the reaction SiSiSi* → Si2* + Si* on Mo(321) by rev-vdW-DF2 (remark: this method missed its lab check; an adsorbate's atoms are at most weakly bonded to each other) → activation barrier relative to the adsorbed reactant 0.38 eV
reaction Ru(cymene)* → Ru(cyclo[C(C(CH3)2)CHCHC(CH3)CHCH])* + H* on Ru(0001), cymene: p-cymene by r2SCAN+rVV10//rev-vdW-DF2 (remark: the same calculation in rev-vdW-DF2 missed its lab check) → activation barrier relative to the adsorbed reactant 0.93 eV